Simulation summary

Formula	Symmetry	Case	Method	Vacuum work function [eV]
orthorhombic InGaGe2Te(105) slab	Imma	-	r²SCAN+rVV10	4.51
monoclinic cobalt nickel aluminum silicide (Co3NiAlSi3)	P21	(100) slab, without spin polarization	r²SCAN	4.60
tetragonal intermetallic Cr4Pd(100) slab	I4/m	-	r²SCAN+rVV10	4.00
tetragonal titanium vanadium hydride (Ti2V3H)	I-4m2	(001) slab	r²SCAN	3.91